crystal, symmetry, case, functional, largest moment of an atom by PBEsol+U+V [μB]
hexagonal perovskite BaNiO3, -, element: Ni, PBEsol+U+V (U and V by linear response), 0.00
tetragonal CaLa2Co2Si3O12, #142, element: Co, PBEsol+U+V (U and V by linear response), 2.65
triclinic MnSiAs2O6, #2, element: Mn, PBEsol+U+V (U and V by linear response), 4.09
triclinic niobium rhenium oxide (NbReO6), #2, element: Re, PBEsol+U+V (U and V by linear response), 0.00